Simulation summary

I4/mcm Ta2B(001) on Fd-3m ZnGa2O4(100) / r²SCAN+rVV10 with HSE06 band edges (remark: this method failed a lab check: a barrier's change between two metals on one substrate) / n-SBH 0.493 eV / p-SBH 3.93 eV
V8Ta3TiB8C4 (Cmmm) / DFT-PBEsol / incompressibility 297 GPa